At the HSE06 hybrid DFT level, orthorhombic As1 Ca2 Mg1 Sb1 (Cmc21) shows a calculated band gap of 1.7 eV.